Calculated properties

Ti2Ni3Zn (space group P-3m1), (11-21)-oriented surface
functional: DFT (r2SCAN)
E_surf: 2.07 J/m²

AlTiNbO6 (space group P42nm), (210)-oriented surface
functional: DFT (r2SCAN)
E_surf: 1.31 J/m²

Mn4Co3 (space group R-3), (13-41)-oriented surface
functional: DFT (r2SCAN)
E_surf: 2.45 J/m²

Rb2Te2 (space group P-62m), (11-20)-oriented surface
functional: r2SCAN+rVV10
remark: may be polar
E_surf: 0.30 J/m²

wurtzite GaAs (space group P63mc), (10-10) surface
functional: DFT (r2SCAN)
E_surf: 0.61 J/m²
expt.: GaAs (zinc-blende, F-43m): surface energy = 0.86 J/m² ((110) face)

Cd3Se2S (space group P3m1), (01-14)-oriented surface
functional: r2SCAN+rVV10
E_surf: 0.50 J/m²

LaMg2Ni (space group Cmcm), (010)-oriented surface, non-spin-polarized
functional: r2SCAN+rVV10
E_surf: 1.05 J/m²

Sr2Bi (space group I4/mmm), (110)-oriented surface
functional: r2SCAN+rVV10
remark: perhaps lowered by a distortion
E_surf: 0.54 J/m²